First-principles data

## tetragonal FeCo5Ni2 (I4/mmm, no. 139)
r2SCAN+rVV10 results
density of states within about 0.2 eV of the Fermi energy: 0.941 states/eV per atom
spin polarization P close to the Fermi level: -71.66 %
maximum site-projected spin moment: 2.900 μ_B

## Zr4NiC3 (P63/mmc), P substituting for C (site 1 of 2), 1 in 18
DFT-HSE06 results
density of states within about 0.4 eV of the Fermi energy: 0.244 states/eV per atom